Calculated properties

With r2SCAN+rVV10, we obtain for orthorhombic CuInNpSe3 in Cmcm a sizes of spin moments (with spin-orbit coupling, Np) of 2.93 μB. Calculations on CeMnPuO6 in P42nm with r2SCAN+U yield a sizes of spin moments (with spin-orbit coupling, Mn) of 3.38 μB, a sizes of spin moments (with spin-orbit coupling, Pu) of 2.59 μB and a net spin moment (with spin-orbit coupling) of 6.84 μB per formula unit.